Calculated properties

compound, space group, system, theory, remark, result
La4PdCu2Si3HCl, R3m, -, PBEsol, -, bulk modulus 76 GPa
DyRhIn, "P-62m, #189", (11-21) facet, r2SCAN, "on the RhIn side of (11−21), nearest to Rh", r2SCAN final-state (FS) energy of CH4 split into neighbouring adsorbates 0.45 eV